Q: What does GW (G0W0 from PBE) give for BaCa2S3 (P-3m1) (on the lattice of BaSr2S3)?
A: The computed E_gap is 3.75 eV.

Task: estimate the GW (G0W0 from PBE) result for ordered WS0.5Se0.5Te (P3m1, No. 156).
Answer: computed E_gap 0.95 eV

Task: estimate the TPSS result for PtPdGeSi (P21/m) (+1% biaxial strain in the (100) plane, other dimensions held).
Answer: computed E_gap 0.00 eV

Q: What does AM05 give for In3PSb2 (I4/mmm, No. 139)?
A: The computed E_gap is 0.00 eV.

Q: What does HSE06@PBE give for ordered HfS1.75Se0.25 (P3m1, No. 156) (biaxial ε∥ = -1.5%, (0001) plane)?
A: The computed E_gap is 1.44 eV.

Q: What does r2SCAN+D3(BJ) give for Zn3S2Se (P3m1, No. 156) (P3m1 ordering, 17% unlike pairs)?
A: The computed E_gap is 2.08 eV.

Q: What does DFT (PBEsol) give for CaZn2P2 (P-3m1, No. 164) (biaxial ε∥ = +1.5%, (11-20) plane)?
A: The computed E_gap is 0.62 eV.

Task: estimate the HSE06@PBE result for TaNSe (C2/m, No. 12).
Answer: computed E_gap 1.21 eV